PET-MAD-S 1.6 (machine-learned potential) gives Ti3Nb3Al2C4 (P-3m1) a K_0 of 176 GPa.
PET-MAD-S 1.6+D3(BJ) (machine-learned potential) predicts that Fr2TlGaCl6 (Fm-3m) has a K_0 of 25 GPa.